Within r2SCAN+rVV10, the (-121) facet of CNSOF5 (P-1) is found to have a surface energy σ of 0.12 J/m².

Within HSE06 with spin-orbit coupling, BiInO4 (P2/c) is found to have a calculated VBM–CBM gap of 1.15 eV.